formula & system & functional & remark & initial-state O 1s core-level binding energy shift relative to the O average in the defect-free film [eV] & initial-state oxygen 1s core-electron binding energy minus that of the same atom without the defect [eV] \\
\hline
non-crystalline In-Ga oxide of metal composition In:Ga = 1:5 & O atom (bonded to 1 In and 2 Ga; 2.91 Å from the defect) at an O vacancy (charge +2; the missing O was bonded to 1 In and 2 Ga; nearest metals Ga at 2.1 Å, In at 2.3 Å, Ga at 3.1 Å, Ga at 3.5 Å and In at 3.6 Å) & DFT (r2SCAN) & not checked against measurements; a learned potential made the glass; without the cell's charged background, about 0.2 eV higher per unit of positive charge; with the core hole its sign may differ & 0.35 & 0.24 \\
non-crystalline In-Zn oxide of metal composition In:Zn = 5:1 & O atom (bonded to 4 In; 3.83 Å from the defect) at interstitial H (charge -1; as H on metal; nearest metals In at 1.7 Å, In at 1.8 Å, In at 2.7 Å, Zn at 3.4 Å and Zn at 3.6 Å) & DFT (r2SCAN) & not checked against measurements; a learned potential made the glass; usually not the lowest form at this charge; without the cell's charged background, about 0.2 eV higher per unit of positive charge; with the core hole its sign may differ & 0.30 & -0.10 \\
non-crystalline In-Ga oxide of metal composition In:Ga = 2:1 & O atom (bonded to 3 In and 1 Ga; 3.66 Å from the defect) at an O vacancy (charge +2; the missing O was bonded to 4 In; nearest metals In at 2.2 Å, In at 2.4 Å, In at 2.6 Å, In at 2.7 Å and In at 3.5 Å) & DFT (r2SCAN) & not checked against measurements; a learned potential made the glass; without the cell's charged background, about 0.2 eV higher per unit of positive charge; with the core hole its sign may differ & 0.53 & 0.16 \\
amorphous Ga-Zn oxide (Ga:Zn = 1:2) & O atom (bonded to 2 Ga and 1 Zn; to 2 Ga and 2 Zn without the defect; 3.46 Å from the defect) at an O vacancy with one H 3.9 Å away (charge -1; as H on metal; the missing O was bonded to 1 Ga and 3 Zn; the metals nearest to the vacant site are Zn at 1.5 Å, Zn at 1.6 Å, Zn at 1.8 Å, Zn at 2.0 Å and Zn at 3.3 Å) & DFT (r2SCAN) & not checked against measurements; a learned potential made the glass; metals trap two of the electrons, and in HSE06 such forms are almost never as stable as charge +1; without the cell's charged background, about 0.2 eV higher per unit of positive charge; with the core hole its sign may differ & -0.04 & -0.06 \\
a-In–Ga–Zn–O with cation ratio In:Ga:Zn = 10:1:1 & O atom (bonded to 3 In and 1 Ga; 2.55 Å from the defect) at an O vacancy with one H 3.3 Å away (charge -1; as H on metal; the missing O was bonded to 2 Ga and 1 Zn; the metals nearest to the vacant site are Ga at 1.6 Å, In at 2.0 Å, Ga at 2.2 Å, Zn at 3.3 Å and In at 3.7 Å) & DFT (r2SCAN) & not checked against measurements; a learned potential made the glass; it may ionize in a larger cell; metals trap two of the electrons, and in HSE06 such forms are almost never as stable as charge +1; includes a lasting rearrangement of the glass; without the cell's charged background, about 0.2 eV higher per unit of positive charge; with the core hole its sign may differ & 0.01 & -0.20 \\
a-In–Ga–Zn–O with cation ratio In:Ga:Zn = 2:1:3 & O atom (bonded to 2 In and 2 Zn; 2.59 Å from the defect) at interstitial H (charge -1; as a hydroxyl; nearest metals Zn at 2.5 Å, In at 2.5 Å, Zn at 2.5 Å, Zn at 2.6 Å and In at 2.7 Å) & DFT (r2SCAN) & not checked against measurements; a learned potential made the glass; it may ionize in a larger cell; metals trap two of the electrons, and in HSE06 such forms are almost never as stable as charge +1; without the cell's charged background, about 0.2 eV higher per unit of positive charge; with the core hole its sign may differ & -0.13 & 0.09 \\
non-crystalline In-Zn oxide of metal composition In:Zn = 1:5 & O atom (bonded to 2 In and 2 Zn; 2.98 Å from the defect) at an O vacancy holding two H (charge 0; as two H on metals; the missing O was bonded to 4 Zn; nearest metals Zn at 1.9 Å, Zn at 1.9 Å, Zn at 2.3 Å, Zn at 2.4 Å and Zn at 3.1 Å) & DFT (r2SCAN) & not checked against measurements; a learned potential made the glass; with the core hole its sign may differ & 0.36 & 0.45 \\
amorphous In-Zn oxide (In:Zn = 2:1) & O atom (bonded to 3 In and 1 Zn; 2.53 Å from the defect) at interstitial H (charge -1; as a hydroxyl; nearest metals In at 2.2 Å, In at 2.5 Å, Zn at 2.5 Å, In at 2.9 Å and Zn at 3.2 Å) & DFT (r2SCAN) & not checked against measurements; a learned potential made the glass; it may ionize in a larger cell; metals trap two of the electrons, and in HSE06 such forms are almost never as stable as charge +1; without the cell's charged background, about 0.2 eV higher per unit of positive charge; with the core hole its sign may differ & 0.18 & -0.04 \\
a-In–Ga–Zn–O with cation ratio In:Ga:Zn = 1:2:1 & O atom (of a hydroxyl; neighbours Ga at 1.84 Å (which has 4 O), Zn at 2.11 Å (5 O); H at 0.989 Å; 0.99 Å from the defect) at an O vacancy holding two H (charge +2; as one H on metal and a hydroxyl; the missing O was bonded to 2 Ga and 1 Zn; nearest metals Ga at 1.7 Å, Zn at 2.1 Å, Ga at 2.9 Å, Ga at 3.1 Å and Zn at 3.3 Å) & DFT (r2SCAN) & not checked against measurements; a learned potential made the glass; includes a lasting rearrangement of the glass; without the cell's charged background, about 0.2 eV higher per unit of positive charge; with the core hole its sign may differ & 0.48 & 1.21 \\
a-In–Ga–Zn–O with cation ratio In:Ga:Zn = 2:3:1 & O atom (bonded to 2 In and 1 Zn; to 2 In, 1 Ga and 1 Zn without the defect; 2.78 Å from the defect) at interstitial H (charge -1; as a hydroxyl; nearest metals In at 2.6 Å, Ga at 2.6 Å, In at 2.7 Å, Ga at 2.8 Å and In at 2.8 Å) & DFT (r2SCAN) & not checked against measurements; a learned potential made the glass; metals trap two of the electrons, and in HSE06 such forms are almost never as stable as charge +1; includes a lasting rearrangement of the glass; without the cell's charged background, about 0.2 eV higher per unit of positive charge; with the core hole its sign may differ & -0.98 & -0.52 \\
amorphous In-Ga oxide (In:Ga = 1:1) & O atom (bonded to 2 In and 1 Ga; 2.87 Å from the defect) at an O vacancy with one H 2.6 Å away (charge -1; as H on metal; the missing O was bonded to 2 In and 1 Ga; the metals nearest to the vacant site are Ga at 1.6 Å, In at 1.9 Å, In at 2.0 Å, Ga at 3.6 Å and In at 3.7 Å) & DFT (r2SCAN) & not checked against measurements; a learned potential made the glass; metals trap two of the electrons, and in HSE06 such forms are almost never as stable as charge +1; without the cell's charged background, about 0.2 eV higher per unit of positive charge; with the core hole its sign may differ & -0.01 & -0.12 \\
non-crystalline Ga-Zn oxide of metal composition Ga:Zn = 2:1 & O atom (bonded to 3 Ga; 3.63 Å from the defect) at interstitial H (charge +1; as a hydroxyl; nearest metals Ga at 2.4 Å, Ga at 2.6 Å, Zn at 2.6 Å, Ga at 2.6 Å and Zn at 3.2 Å) & DFT (r2SCAN) & not checked against measurements; a learned potential made the glass; without the cell's charged background, about 0.2 eV higher per unit of positive charge; with the core hole its sign may differ & 0.17 & 0.19 \\
amorphous In-Ga-Zn oxide (In:Ga:Zn = 1:3:6) & O atom (bonded to 1 In, 1 Ga and 1 Zn; 3.16 Å from the defect) at an O vacancy (charge 0; the missing O was bonded to 1 Ga and 3 Zn; nearest metals Ga at 1.6 Å, Zn at 1.7 Å, Zn at 1.8 Å, Zn at 2.7 Å and Zn at 3.0 Å) & DFT (r2SCAN) & not checked against measurements; a learned potential made the glass; with the core hole its sign may differ & -0.09 & -0.13 \\
a-InGaZnO$_4$ obtained at a quenching rate of 270 K ps⁻¹ & O atom (bonded to 1 Ga and 3 Zn; 2.98 Å from the defect) at interstitial H (charge -1; as a hydroxyl; nearest metals Zn at 2.3 Å, Zn at 2.4 Å, In at 3.0 Å, Ga at 3.0 Å and In at 3.0 Å) & DFT (r2SCAN) & not checked against measurements; a learned potential made the glass; metals trap two of the electrons, and in HSE06 such forms are almost never as stable as charge +1; without the cell's charged background, about 0.2 eV higher per unit of positive charge; with the core hole its sign may differ & -0.21 & -0.12 \\
a-In–Ga–Zn–O with cation ratio In:Ga:Zn = 4:1:1 & O atom (bonded to 2 In and 1 Ga; 3.57 Å from the defect) at an O vacancy (charge +2; the missing O was bonded to 2 In, 1 Ga and 1 Zn; nearest metals Zn at 2.2 Å, Ga at 2.3 Å, In at 2.5 Å, In at 2.5 Å and Ga at 3.2 Å) & DFT (r2SCAN) & not checked against measurements; a learned potential made the glass; includes a lasting rearrangement of the glass; without the cell's charged background, about 0.2 eV higher per unit of positive charge; with the core hole its sign may differ & -0.20 & -0.12 \\
amorphous In-Ga-Zn oxide (In:Ga:Zn = 1:1:2) & O atom (bonded to 1 In, 1 Ga and 1 Zn; 3.09 Å from the defect) at an O vacancy (charge 0; the missing O was bonded to 2 In and 1 Ga; nearest metals Ga at 1.5 Å, In at 1.7 Å, In at 2.2 Å, Ga at 3.3 Å and Ga at 3.5 Å) & DFT (r2SCAN) & not checked against measurements; a learned potential made the glass; with the core hole its sign may differ & -0.33 & -0.11 \\